Calculated properties

crystal	case	method	remark	¹⁷O quadrupolar coupling constant C_Q [MHz]
amorphous InGaZnO4 with a low mass density of 5.24 g cm⁻³	O atom (bonded to 1 In and 3 Zn at 1.97 to 2.22 Å), pristine structure from quench run 8	LAK on r2SCAN geometries	such values missed their lab check; a learned potential made the glass	-1.78